Simulation summary

With HISS, we obtain for near-interface O interstitial in Si4O5N2/Si(001) (5.4 Å into the Si from interface 1, bonded to 2 Si at charge 0, Fermi level at the VBM of Si, against O2 molecules) (remark: one site in one model; not checked against measurements) an E_f (q = 0) of -3.20 eV.
Calculations on an O atom (bonded to 2 Ga and 1 Zn; 2.56 Å from the defect) at an O vacancy holding one H (charge -1; as H on metal; the missing O was bonded to 2 In, 1 Ga and 1 Zn; nearest metals In at 1.7 Å, Ga at 2.0 Å, In at 2.4 Å, Zn at 2.7 Å and Zn at 3.4 Å) in low-density non-crystalline InGaZnO4 (mass density 4.75 g/cm³) with HSE06 on r2SCAN geometries (remark: such values missed their lab check; a learned potential made the glass; it may ionize in a larger cell; metals trap two of the electrons, and in HSE06 such forms are almost never as stable as charge +1) yield a ¹⁷O quadrupole coupling constant (C_Q) of 4.21 MHz.
With HSE06, we obtain for an H-occupied O vacancy in amorphous In-Hf oxide with In:Hf = 5:1 (mean over sites) (remark: a learned potential made the glass; not checked against measurements; the RPA puts such levels lower in energy; leaves out sites that trap nothing, so probably too deep for the whole film; some of its traps are shallow in r2SCAN, and may ionise in a larger cell) a charge-state transition level (−/+) under the CBM of -0.64 eV and a (+1/-1) charge transition level below the conduction band minimum, after any downhill hop in each charge state of -0.74 eV.
Calculations on near-interface V_Ga, fully strained (pseudomorphic) Al0.25Ga0.75N on GaN(0001) (6.1 Å into the Al0.25Ga0.75N from interface 2, the N face, (000-1), of GaN against Al0.25Ga0.75N, at a site bonded to 4 N) with r²SCAN (remark: one site in one model; the defect moves or rebonds away from this site; includes a wider rearrangement of the stack; not converged with the cell's size; a broken-symmetry spin state; the same calculation in HSE06 missed its lab check) yield a Hubbard U of the defect level, U_eff, with q = +2 as the middle charge state of -0.77 eV.
With r²SCAN, we obtain for an O atom (bonded to 3 In; 2.65 Å from the defect) at an O vacancy with one H 2.7 Å away (charge -1; as H on metal; the missing O was bonded to 4 In; the metals nearest to the vacant site are In at 1.9 Å, In at 2.3 Å, In at 2.6 Å, In at 2.7 Å and In at 2.8 Å) in non-crystalline In–Ga–Zn oxide with [In]:[Ga]:[Zn] = 3:1:1 (remark: such values missed their lab check; a learned potential made the glass; it may ionize in a larger cell; metals trap two of the electrons, and in HSE06 such forms are almost never as stable as charge +1) a ¹⁷O quadrupole coupling constant (C_Q) of -5.66 MHz and an EFG tensor asymmetry of 0.76.
Calculations on Cu at the Σ5 (001) twist grain boundary in bcc Mo (substituting for Mo 0.4 Å from the boundary plane, one solute atom per 0.99 nm²) with r²SCAN (remark: this method missed its lab check) yield a segregation energy from substitutional solution in bulk molybdenum (negative when the solute is bound) of -0.89 eV.
Calculations on the reaction InCl3(THF)2* + 3 H* (on O) → In vacancy holding 3 H + InCl3(THF)2(g) at a top In atom (originally bonded to 5 O) on bare bixbyite In2O3(111) (1.78 nm² cell) with HSE06-D3(BJ)//r2SCAN+rVV10 (remark: not checked against measurements; a state may be metastable) yield a ΔE_des of the etch product of 2.99 eV.
With one-shot HSE06 on r2SCAN+rVV10 orbitals and geometries, we obtain for an unsupported 2-cation-layer ZrO2 (001) slab cleaved from the tetragonal P42/nmc phase (indexed on a 3.6 × 3.6 × 5.2 Å cell, with 2 H2O taken up on each face per 26 Å² cell) (remark: not checked against measurements; it may have no barrier to the lower form; sensitive to the arrangement of H; only metastable; the k-mesh can miss a band edge) an EA (bulk band edge, higher-vacuum-level surface) of 1.05 eV and an electron affinity (EA) based on the bulk conduction band edge, on the side where the vacuum level is lower of 0.43 eV.
With optB88-vdW//rev-vdW-DF2, we obtain for CH3CHCHC on η2-CuAl(001), Al/Cu termination, axes chosen so that b < c < a (remark: the same calculation in rev-vdW-DF2 missed its lab check) a formation energy ΔE_f with respect to gaseous CH4 and H2 of 4.25 eV.
Calculations on the point defect Zr(Ga) in GaAs (gallium arsenide) (charge 0, spin 1/2, about D2 symmetry, nucleus: Ga with 4 As at 2.44 to 2.46 Å, 4.05 Å from the atom with the most spin, mean of 4 alike) with DD-PBE0 on HSE06 geometries yield a net spin within the atom's Voronoi cell of 0.013 electrons.
Calculations on the cleavage of CH3CH2CH2CH2* into CH3CH2CH2CH* and H* on the Al/Cu-terminated (101) surface of θ-phase CuAl2 with RPBE//rev-vdW-DF2 yield a transition-state energy relative to the adsorbed reactant of 1.36 eV.
With DD-RSH-CAM, we obtain for Au on Mg's site in MgZnSe2 [P-4m2] (an ordered alloy) (remark: spin-orbit coupling matters here, and is left out; less sure for a partly filled d or f shell; a lower state may be missing; this method missed its lab check) a charge-state transition level (0/+) referenced to the VBM of 0.67 eV, a charge-state transition level (0/+) under the CBM of 3.08 eV, a charge-state transition level (−/0) referenced to the VBM of 1.39 eV and a charge-state transition level (−/0) under the CBM of 2.36 eV.
Calculations on MoF6 adsorbed on Si-terminated tetragonal MoSi2(112) precovered with 7.3 F per nm² (1.24 nm² cell) with rev-vdW-DF2 (remark: this method missed its lab check on clean surfaces; the surface itself rearranges; the layer rearranges into a higher form than its reference, and a lower one may exist; may include a further rebuilding of the surface) yield an E_ads (negative if bound) of -0.91 eV.
With PBEsol on HSE06 geometries, we obtain for Si on Hf's site next to Zr on Hf's site in monoclinic HfO2 [P21/c] (charge -1, spin 1/2, about C1 symmetry, nucleus: Si with 3 O at 1.67 to 1.70 Å, part of the defect and with the most spin) (remark: the isotropic part lacks core polarization) an isotropic part of the ²⁹Si hyperfine tensor of -1614 MHz and an A_dip(²⁹Si) (A∥ = A_iso + 2A_dip) of -53.5 MHz.
Calculations on the oxidative addition reaction Ru(C6H6) + HBr → RuH(C6H6)Br in the gas phase with collision theory for hard spheres 5 Å across (remark: not checked against measurements; no saddle was found, and the real rate may be far lower; needs a change of spin, so may be far slower; may be far slower at low pressure) yield a base-10 logarithm of an upper bound to the triplet-path bimolecular rate constant in cm³ molecule⁻¹ s⁻¹ at 100 °C in the high-pressure limit of -9.5, a base-10 logarithm of an upper bound to the triplet-path bimolecular rate constant in cm³ molecule⁻¹ s⁻¹ at 200 °C in the high-pressure limit of -9.5, a base-10 logarithm of an upper bound to the triplet-path bimolecular rate constant in cm³ molecule⁻¹ s⁻¹ at 300 °C in the high-pressure limit of -9.4 and a base-10 logarithm of an upper bound to the triplet-path bimolecular rate constant in cm³ molecule⁻¹ s⁻¹ at 400 °C in the high-pressure limit of -9.4.
With r²SCAN, we obtain for Ta-vacancy-assisted migration of Ta-site W in WC-type tantalum nitride (path: the lowest for long-range travel along one line) (remark: not checked against measurements) an activation energy for migration of 3.86 eV.
With ωB97M-V//ωB97X-D3(BJ), we obtain for the product complex of the gas-phase ligand exchange Ru(C2H5)Cp(CO)2 + TiCl4 → RuCpCl(CO)2 + Ti(C2H5)Cl3 (singlet) (remark: not checked against measurements) a ΔH_298 with respect to the isolated reactants of -3.4 kJ/mol.
With r2SCAN+rVV10, we obtain for HfCp(NMe2)3 adsorbed on bare C54-TiSi2(001) (coverage 0.64 per nm², intact) (remark: partly dissociated, with a bond stretched by over 18%; the thin slab distorts; the surface is metastable, as it has a lower form; at best metastable, as a reacted form is lower in r2SCAN+rVV10) a largest-magnitude change in Hf-C bond length on adsorption (signed) of 2.184 angstrom, a largest-magnitude change in Hf-N bond length on adsorption (signed) of 0.209 angstrom and a largest-magnitude change in C-H bond length on adsorption (signed) of 0.171 angstrom.
Calculations on Pt on Ga's site in zinc-blende GaP [F-43m] (net spin 1 μB at charge 0 and 0 μB at charge -1) with HSE06 (remark: the spin is unsure; a lower electronic state was found; such values missed their lab check) yield a relaxation energy in charge state 0, from the equilibrium geometry of charge state -1 of 0.22 eV, a Huang–Rhys factor for lattice relaxation after the charge-state change -1 → 0, evaluated in charge state 0 of 16, an effective phonon energy at charge 0, 0/-1 configuration coordinate of 13 meV, a relaxation energy in charge state -1, from the equilibrium geometry of charge state 0 of 0.19 eV, a Huang–Rhys factor for lattice relaxation after the charge-state change 0 → -1, evaluated in charge state -1 of 15 and an effective phonon energy at charge -1, 0/-1 configuration coordinate of 12 meV.
With PBEsol on HSE06 geometries, we obtain for the point defect Zr(Al) in AlN (aluminum nitride) (charge -1, spin 1, about C3v symmetry, nucleus: N with 3 Al at 1.83 to 1.86 Å and 1 Zr at 2.14 Å, 2.14 Å from the atom with the most spin, mean of 3 alike) a ¹⁴N isotropic hyperfine coupling constant of -0.60 MHz, a nitrogen-14 anisotropic hyperfine parameter (A∥ − a)/2 of 1.02 MHz, a ¹⁴N nuclear quadrupole coupling constant of -0.69 MHz and a net spin within the atom's Voronoi cell of 0.076 electrons.
Calculations on a nearest-neighbor Pt(Si)–C(i) pair in Si (silicon) (net spin 0 μB at charge 0 and 1 μB at charge -1, in a metastable form at charge -1) with r2SCAN + one-dimensional multiphonon theory with HSE06 coupling (remark: the same atoms are lower as another defect; the spin is unsure; other routes probably dominate; such values missed their lab check badly, and real capture can be far faster) yield an electron capture cross section by direct multiphonon emission at 300 K for the defect in charge state 0 of 7.4e-17 cm².
With PBE0-D3(BJ)/SMD//B3LYP-D4 with no outer waters and a literature proton hydration energy, we obtain for the aqueous equilibrium [La(C6H5O2)(H2O)8]²⁺ ⇌ [La(C6H4O2)(H2O)7]⁺ + H2O + H⁺ (ligand, in any protonation state: catecholate) (remark: the same calculation in ωB97M-V/SMD missed its lab check; the method's mean absolute error on like measurements is 4.1 log units) a pKa value at 25 °C of 6.9.
Calculations on the gas-phase abstraction Mo((CH3)3CN)2(N(CH3)2)2 + OH → Mo(CH3C(CH2)(CH3)N)((CH3)3CN)(N(CH3)2)2 + H2O with transition-state theory with Eckart tunneling on r2SCAN-D4//ωB97X-D3(BJ) (remark: not checked against measurements; overstated, as the saddle lies below the reactants) yield a log10 of the high-pressure-limit rate constant (cm³ molecule⁻¹ s⁻¹) at 100 °C of -9.3, a log10 of the high-pressure-limit rate constant (cm³ molecule⁻¹ s⁻¹) at 200 °C of -9.8, a log10 of the high-pressure-limit rate constant (cm³ molecule⁻¹ s⁻¹) at 300 °C of -10.4 and a log10 of the high-pressure-limit rate constant (cm³ molecule⁻¹ s⁻¹) at 400 °C of -10.8.
Calculations on an I atom (bonded to 3 Cu of the surface; one of 2 alike) of reacted BI3 (split into BI (on Cu) and 2 × I (on Cu)) on bare Cu(111) slab (coverage 1.14 per nm²) with r2SCAN+rVV10 (remark: other products may be lower) yield a shortest I(adsorbate)–Cu(surface) bond length of 2.64 angstrom, a d_max(I–Cu) to the surface of 2.70 angstrom and a Δz above the uppermost heavy atom of the adsorbate-free surface of 2.2 angstrom.